A Ti_{Hf}-In_{Hf} pair in monoclinic HfO2 (space group P2_1/c, #14) was studied in hybrid DFT (HSE06) (remark: the host may rearrange around In_Hf–Ti_Hf(+1); the host may rearrange around In_Hf(+1)), where its binding energy of the complex for In_{Hf}¹⁺ + Ti_{Hf}⁰ -> (In_{Hf}–Ti_{Hf})¹⁺ (energy released on pairing) equals 0.25 eV.